Within HSE06, the Nb$_{\mathrm{Zr}}$–V$_{\mathrm{O}}$ complex in monoclinic ZrO$_{2}$ (charge -2, spin 1/2, on the O site with 4 Zr at a mean 2.21 Å, about C1 symmetry, nucleus: Zr with 6 O at 2.11 to 2.24 Å, 3.12 Å from the atom with the most spin) (remark: hardly checked against measurements for such a metal; the isotropic part is numerically unsure by about 3 MHz; the isotropic part lacks core polarization) is found to have a ⁹¹Zr Fermi contact term A$_{iso}$ of -12.8 MHz.

Within binary-encounter-Bethe (BEB) theory on G0W0 levels//ωB97X-D3(BJ), gaseous NHCl (name: chlorohydridonitrogen) (remark: this method missed its lab check) is found to have a σ$_{max}$ (total electron-impact ionization) of 5.54 Å².

Within r²SCAN, the C$_{\mathrm{O}}$–C$_{\mathrm{O}}$ complex in alpha-Al$_{2}$O$_{3}$ (global-minimum configuration found for each charge state) (remark: not checked against measurements) is found to have a relaxation volume ΔV$_{rel}$ of the 0 charge state of 8.9 Å³.

Within ωB97X-D3(BJ), the reactant complex of the gas-phase protolysis Mo(NH2)3Cl + NH3 → Mo(NH2)4 + HCl (triplet) is found to have a ΔS(298 K, 1 bar) relative to separated reactants of -136.2 J/(mol K), a sum of Hirshfeld atomic charges Σq over the fragment from reactant 1 of -0.23 e and a net spin population on the first reactant fragment of 1.96.

Within r²SCAN+rVV10, free-standing WSi$_{2}$N$_{4}$ monolayer with an Si adatom (remark: such values missed their lab check) is found to have a trap level E$_{t}$ − E$_{v}$ (+1/0) of 0.11 eV, a trap depth E$_{c}$ − E$_{t}$ (+1/0) of 2.14 eV, a (+1/0) charge transition level relative to the vacuum level of -5.11 eV, a trap level E$_{t}$ − E$_{v}$ (0/-1) of 1.86 eV, a trap depth E$_{c}$ − E$_{t}$ (0/-1) of 0.38 eV and a (0/-1) charge transition level relative to the vacuum level of -3.36 eV.

a regular Ga-O bond in the near-interface region of Al$_{2}$SiO$_{5}$ on the (0001) surface of GaN (0.1 Å into the amorphous Al2SiO5 from interface 1, the Ga face, (0001), of GaN against Al2SiO5, total charge 0, reaction: Ga-O + H2 → Ga-H + H-O) was studied in HISS (remark: one path at one site in one model; the products have a lower arrangement; not checked against measurements), where its reverse activation energy equals 0.37 eV and its reaction energy equals 0.84 eV.

A kink on the close-packed B-type step (triangular microfacet) on the (111) surface of Pt in Fm$\bar{3}$m (Pt atom with coordination number 6 (cutoff 3.32 Å) on the unreconstructed (13 15 7) vicinal surface, kink spacing 9.7 Å, terrace width 8.0 Å) was studied in GGA-PBEsol, where its z − z$_{bulk}$ (z along the outward normal of the vicinal surface) equals -0.22 angstrom, its mean bond strain with respect to the bulk crystal equals -3.9 % and its centre of gravity of the occupied d states referenced to the Fermi energy equals -2.56 eV.

Within r²SCAN with semicore states, an O atom (bonded to 2 In and 1 Ga at 1.83 to 2.16 Å) in amorphous In-Ga-Zn-O (In:Ga:Zn = 2:1:3) (defect-free quenched configuration #5) (remark: such values missed their lab check; a learned potential made the glass) is found to have a ¹⁷O quadrupole coupling constant (C_Q) of 3.85 MHz.

An O atom (bonded to 3 In; 3.08 Å from the defect) at an O vacancy with one H 2.1 Å away (charge -1; as H on metal; the missing O was bonded to 3 In; the metals nearest to the vacant site are In at 1.7 Å, In at 1.8 Å, In at 2.2 Å, In at 3.6 Å and In at 3.9 Å) in amorphous indium zinc oxide with an atomic In:Zn ratio of 5:1 was studied in LAK on r²SCAN geometries (remark: such values missed their lab check; a learned potential made the glass; the structure isn't a minimum in HSE06; metals trap two of the electrons, and in HSE06 such forms are almost never as stable as charge +1), where its ¹⁷O quadrupole coupling constant (C_Q) equals 5.46 MHz.

Within HSE06, near-interfacial O_i defect in an a-Al$_{2}$O$_{3}$/a-InGa$_{3}$Zn$_{2}$O$_{8}$ stack (5.8 Å into a-InGa$_{3}$Zn$_{2}$O$_{8}$ from interface 1, q = +2: 1 O neighbours, q = -2: 1 Ga + 2 In + 1 Zn neighbours) (remark: one site in one model; a metastable level; the glass itself may hold the carrier; the defect moves or rebonds away from this site; its depth differs with its charge; this method missed its lab check) is found to have a defect level (0/-1) above E$_{V}$ of a-InGa$_{3}$Zn$_{2}$O$_{8}$ of 2.23 eV, an E$_{CBM}$(a-InGa$_{3}$Zn$_{2}$O$_{8}$) − ε(0/-1) of 0.63 eV, a defect level (0/-1) above E$_{V}$ of a-Al$_{2}$O$_{3}$ of 1.81 eV and an E$_{CBM}$(a-Al$_{2}$O$_{3}$) − ε(0/-1) of 3.62 eV.

Within B3LYP-D4/C-PCM, the first transition state in the aqueous cleavage of the Si-C bond of Si(OH)F2-CH2SiH3 (a cluster model of SiC or SiCO) by two HF (3 further explicit waters, etchant at 1 mol/L, its parts already together, associative path; at this point: Si-F forms and 4 H transfers) is found to have an internuclear distance of the scissile Si–C bond to the leaving group of 1.845 angstrom, an imaginary frequency magnitude of 234 cm^-1, a forming Si–F bond distance of 2.134 angstrom and an angle of the bond being formed to the leaving-group bond of 84 deg.

Within HSE06 ΔSCF on r²SCAN geometries, a Zn atom (neighbours O at 1.87, 1.95 and 2.12 Å; H at 1.71 Å; nearest metal In at 2.88 Å; 1.71 Å from the defect) at an O vacancy holding one H (charge +1; as H on metal; the missing O was bonded to 2 In and 2 Zn; nearest metals Zn at 1.9 Å, In at 2.1 Å, In at 2.2 Å, Zn at 2.3 Å and Zn at 3.0 Å) in amorphous indium zinc oxide with an atomic In:Zn ratio of 1:1 (remark: not checked against measurements; a learned potential made the glass; without the cell's charged background, about 0.2 eV higher per unit of positive charge) is found to have a XPS chemical shift ΔE$_{b}$ of the Zn 2p level relative to its mean in the defect-free film of 0.39 eV.

the step SiH$_{2}$OH* → SiH$_{2}$* + OH* on the tetragonal polymorph of MoSi$_{2}$, (110) facet, Mo/Si-terminated was studied in r²SCAN+rVV10//rev-vdW-DF2 (remark: not checked against measurements), where its surface reaction energy ΔE, each adsorbate in its own cell equals -0.15 eV.

Within PBEsol on r²SCAN geometries, the recoil ejection of GeO from the surface of O-modified Ge(100) (6.3 O atoms/nm² added to the clean p(2×2) buckled-dimer surface) (kick along the outward normal to the group GeO as a whole with ligands that it shared with its neighbours, which has 1 Ge-O and 1 O-Ge bonds to the surface and whose Ge is outermost, 1.28 nm² cell at 0 K) (remark: the same calculation in r2SCAN missed its lab check on differences between elements' cohesive energies) is found to have an energy cost of removing a neutral GeO group with both fragment and surface held rigid of 5.32 eV.

Within rev-vdW-DF2 with spin-orbit coupling, ML HfS$_{2}$ atop polar ML CuInP$_{2}$Se$_{6}$ ((√3×√3)R30° on (1×1), polar layer strained to fit, with HfS$_{2}$ on its Cu-free face and its dipole pointing away from that face) (remark: not checked against measurements) is found to have an energy of the HfS$_{2}$ valence-band top with respect to the polar layer's valence-band top of -0.787 eV, a valence band maximum of HfS$_{2}$ relative to the vacuum level below the polar layer of -6.032 eV, an E$_{CBM}$(HfS$_{2}$) − E$_{CBM}$(polar layer) of -0.609 eV and a conduction band edge E$_{c}$ of HfS$_{2}$ with respect to the vacuum level beneath the polar layer of -4.927 eV.

The removal of one surface atom as Mo(g) on Mo(211) slab, initially bare, with N surface coverage of 2.1 atoms per square nanometre (A = 0.97 nm² per surface cell) was studied in rev-vdW-DF2//r²SCAN+rVV10 (remark: not checked against measurements; an upper bound; its electronic state is in doubt; r2SCAN+rVV10's magnetism here may be an artefact), where its energy of removal at the most favourable site found, using surface ligands where any are needed equals 7.63 eV.